DFT results

When Cr on Si's site in diamond cubic Si (Fd-3m) (charge -1, spin 3/2, about C3v symmetry, nucleus: Si with 4 Si at 2.33 to 2.36 Å, 4.01 Å from the atom with the most spin, mean of 3 alike) is calculated with HSE06, the site spin magnetisation (Voronoi-cell integration) is 0.017 electrons, the s-projected spin magnetization within the atom's PAW sphere is 0.004 electrons, the local p-channel spin population (PAW-sphere projection) is 0.008 electrons and the d contribution to the site's PAW-sphere spin magnetisation is -0.001 electrons. When the reaction Si-N + HF → Si-F + H-N of one molecule with one Si-N bond in a-Si4O5N2 (minimum over the sampled bonds of this type) is calculated with r2SCAN+rVV10 (remark: this method missed its lab check on reaction energies; a learned potential made the glass), the ΔEr with respect to the isolated gas molecule and the empty glass host (exothermic if < 0) is -2.89 eV. We ran HSE06 on r2SCAN geometries on a Zn atom (neighbours O at 1.90, 1.92, 2.00 and 2.23 Å; H at 1.76 Å; nearest metal Zn at 2.82 Å; 1.76 Å from the defect) at interstitial H (charge 0; as H on metal; nearest metals Zn at 1.7 Å, Zn at 1.8 Å, Ga at 2.9 Å, Ga at 3.0 Å and In at 3.1 Å) in non-crystalline In–Ga–Zn oxide with [In]:[Ga]:[Zn] = 1:4:1 (remark: a learned potential made the glass; the structure isn't a minimum in HSE06; the isotropic part lacks core polarization; this form is never the stable one in HSE06) and found that its A_iso(⁶⁷Zn) is -49.9 MHz, its ⁶⁷Zn hyperfine tensor eigenvalue closest to zero is -32.0 MHz, its ⁶⁷Zn hyperfine coupling Ayy (intermediate-magnitude principal value) is -54.6 MHz and its ⁶⁷Zn hyperfine tensor eigenvalue of greatest magnitude is -63.2 MHz. When Ta(CH3)(a) → Ta(a) + CH3(a) on the Al3Ta(110) surface terminated by Al is calculated with harmonic transition-state theory on optB88-vdW//rev-vdW-DF2 (remark: the same calculation in rev-vdW-DF2 missed its lab check on barriers), the log10(kf/s⁻¹) at 200 °C is 2.8, the log10(kf/s⁻¹) at 300 °C is 4.4, the log10(kf/s⁻¹) at 400 °C is 5.6 and the log10 of the site-normalized backward rate constant in s⁻¹ at unit coverages, 300 °C is 8.0. We ran r2SCAN+rVV10 on an unsupported 6-cation-layer (001) slab cleaved from ferroelectric o-Hf0.5Zr0.5O2 (Pca21) (polar axis c, Hf and Zr in alternate planes, 1×2 cell, with 2 × (OH⁻ added on the positive face and H⁺ added on the negative face), doped with 1 Ti for Hf per 53 Å² cell, dopants in the outermost cation layer at the polarization's negative face) (remark: not checked against measurements; sensitive to the arrangement of H; the k-mesh can miss a band edge) and found that its ionization energy (IE) of the surface toward which the polarization points is 6.74 eV, its ionisation potential at the negatively polarised face is 7.11 eV, its electron affinity χ of the positively poled surface is 2.95 eV, its χ (P⁻ surface) is 3.31 eV and its calculated VBM–CBM gap (counting any surface states) is 3.79 eV. We ran CCSD(T)//ωB97X-D3(BJ) on the gas-phase dissociative electron attachment e⁻ + AlH3(NCMe) → AlH2(NCMe) + H⁻ (NCMe: acetonitrile) (remark: not checked against measurements) and found that its Eth (thermochemical, 0 K) is 2.76 eV. We ran r2SCAN+rVV10 on Rh_6 on clean W-terminated WC(0001) (most stable 3D or vertical isomer) and found that its minimum Rh–Rh distance within the cluster is 2.44 Å, its distance to the nearest surface W atom is 2.50 Å, its net Bader charge of the cluster is -2.54 e, its cluster net spin magnetic moment from Hirshfeld analysis is 0.0 μ_B and its adhesion energy from a single-point free-cluster reference at the supported geometry (positive if bound) is 20.44 eV. When an isolated neutral C–Fe atom pair (lowest-energy electronic solution found, classical scattering integral over the repulsive part of the pair potential, energy as ECM) is calculated with scalar-relativistic MP2 (remark: not checked against measurements; far from CCSD(T), as second order isn't enough), the diffusion cross-section Q⁽¹⁾ at E = 100 eV is 1.74 Å², the diffusion cross-section Q⁽¹⁾ at E = 300 eV is 1.05 Å², the diffusion cross-section Q⁽¹⁾ at E = 1000 eV is 0.490 Å² and the diffusion cross-section Q⁽¹⁾ at E = 3000 eV is 0.201 Å².